Simulation summary

With r2SCAN+rVV10, we obtain for GaCdRb2Sb2 [Ibam] a distance between the nearest gallium and antimony atoms of 2.87 Å, a distance between the nearest cadmium and antimony atoms of 2.96 Å and a distance between the nearest rubidium and cadmium atoms of 3.67 Å.
Calculations on Nb3Ta3B4 [Amm2] with r2SCAN yield a minimum B–B interatomic distance of 1.86 Å, a distance between the nearest tantalum and boron atoms of 2.44 Å and a distance between the nearest niobium and boron atoms of 2.46 Å.
With r2SCAN, we obtain for RhHf5Sb2 [I4/mcm] a minimum Hf–Hf interatomic distance of 2.78 Å, a minimum Rh–Rh interatomic distance of 2.78 Å, a distance between the nearest hafnium and rhodium atoms of 2.79 Å and a distance between the nearest hafnium and antimony atoms of 2.89 Å.
Calculations on Sr4Zn3Ge [Pmm2] with r2SCAN yield a minimum Zn–Zn interatomic distance of 2.55 Å, a distance between the nearest zinc and germanium atoms of 2.66 Å, a distance between the nearest strontium and zinc atoms of 3.27 Å and a distance between the nearest strontium and germanium atoms of 3.32 Å.
With r2SCAN, we obtain for Ga2InZnBa [Imm2] a distance between the nearest zinc and gallium atoms of 2.58 Å, a distance between the nearest zinc and indium atoms of 2.74 Å and a distance between the nearest barium and gallium atoms of 3.48 Å.
With r2SCAN, we obtain for AgPb2NpO8 [C2/m] a distance between the nearest neptunium and oxygen atoms of 1.88 Å, a distance between the nearest silver and oxygen atoms of 2.07 Å and a distance between the nearest lead and oxygen atoms of 2.17 Å.
With r2SCAN, we obtain for Sn3InPt2Ca2 [Cm] a distance between the nearest platinum and tin atoms of 2.76 Å, a distance between the nearest platinum and indium atoms of 2.80 Å and a distance between the nearest calcium and platinum atoms of 3.03 Å.
Calculations on Rh5ZrSi [P4/mmm] with r2SCAN yield a distance between the nearest rhodium and silicon atoms of 2.41 Å, a minimum Rh–Rh interatomic distance of 2.73 Å and a distance between the nearest zirconium and rhodium atoms of 2.78 Å.
With r2SCAN, we obtain for Pa2N2Po [I4/mmm] a distance between the nearest protactinium and nitrogen atoms of 2.30 Å and a distance between the nearest protactinium and polonium atoms of 3.49 Å.
Calculations on Au2Pd5V [I4/mmm] with r2SCAN yield a minimum Pd–Pd interatomic distance of 2.70 Å, a distance between the nearest vanadium and palladium atoms of 2.70 Å and a minimum Au–Au interatomic distance of 2.81 Å.
With r2SCAN, we obtain for IrGaCaO6 [P-31c] a distance between the nearest iridium and oxygen atoms of 1.90 Å, a distance between the nearest gallium and oxygen atoms of 1.97 Å and a distance between the nearest calcium and oxygen atoms of 2.37 Å.
With r2SCAN+rVV10, we obtain for Ba3GeCl2 [C2/c] a distance between the nearest barium and germanium atoms of 3.22 Å and a distance between the nearest barium and chlorine atoms of 3.28 Å.
With r2SCAN, we obtain for Cs2H2SiP4O14 [P-1] a distance between the nearest hydrogen and oxygen atoms of 1.03 Å, a distance between the nearest phosphorus and oxygen atoms of 1.47 Å, a distance between the nearest silicon and oxygen atoms of 1.76 Å and a distance between the nearest cesium and oxygen atoms of 3.00 Å.
Calculations on Ag2LiPO4 [I-4] with r2SCAN yield a distance between the nearest phosphorus and oxygen atoms of 1.55 Å, a distance between the nearest lithium and oxygen atoms of 1.93 Å and a distance between the nearest silver and oxygen atoms of 2.36 Å.
With r2SCAN, we obtain for Ga16Os7Zr6 [Fm-3m] a distance between the nearest osmium and gallium atoms of 2.53 Å and a distance between the nearest zirconium and gallium atoms of 2.82 Å.
With r2SCAN, we obtain for Al6Zn3Ca2 [P-62m] a distance between the nearest zinc and aluminum atoms of 2.51 Å and a distance between the nearest calcium and zinc atoms of 3.21 Å.